A 2D slab of YHBrI in No. 164 (1-layer-thick film) was studied in HSE06+BSE, where its ground-state direct-exciton binding energy equals 1.083 eV and its first bright exciton energy EX equals 3.360 eV.
A sheet of InGaSSe in P3m1 (1 layer) was studied in HSE06+BSE, where its ground-state direct-exciton binding energy equals 0.560 eV and its first bright exciton energy EX equals 1.733 eV.
cristobalite-type GeO2 in No. 92 was studied in HSE06+BSE, where its ground-state direct-exciton binding energy equals 1.002 eV and its BSE refractive index at 589 nm equals 1.730. When GeO2 (quartz, P3121) is measured, the refractive index is 1.735.
A sheet of AsP3 in Pm (1 layer) was studied in HSE06+BSE, where its ground-state direct-exciton binding energy equals 0.723 eV and its first bright exciton energy EX equals 1.939 eV.
Within HSE06+BSE, a 2D slab of cobalt chloride (CoCl3) in No. 148 (1-layer-thick film) is found to have a ground-state direct-exciton binding energy of 1.891 eV and a first bright exciton energy EX of 2.393 eV.
AgGaP2S6 in No. 5 was studied in HSE06+BSE, where its ground-state direct-exciton binding energy equals 0.295 eV.
Within HSE06+BSE, thallium indium chloride (TlInCl6) in No. 5 is found to have a ground-state direct-exciton binding energy of 1.355 eV and a first bright exciton energy EX of 2.723 eV.
Within HSE06+BSE, a Zn2Ge3O8(100) slab in No. 12 (4.8 Å slab) is found to have a ground-state direct-exciton binding energy of 1.603 eV and a first bright exciton energy EX of 3.331 eV.
Within HSE06+BSE, a tetragonal KBH4(001) slab (6.5 Å slab) is found to have a ground-state direct-exciton binding energy of 2.220 eV and a first bright exciton energy EX of 4.671 eV.
barium strontium lead fluoride (BaSrPbF6) in No. 44 was studied in HSE06+BSE, where its ground-state direct-exciton binding energy equals 1.504 eV, its first bright exciton energy EX equals 5.175 eV and its BSE refractive index at 589 nm equals 1.721.
A sheet of InSiTe3 in C2/m (1 layer) was studied in HSE06+BSE, where its ground-state direct-exciton binding energy equals 0.409 eV and its first bright exciton energy EX equals 1.120 eV.
Within G0W0+BSE, lanthanum tantalum niobium oxide (La2TaNbO8) in No. 5 (remark: doubtful) is found to have a ground-state direct-exciton binding energy of 1.047 eV, a first bright exciton energy EX of 5.589 eV and a BSE refractive index at 589 nm of 2.133.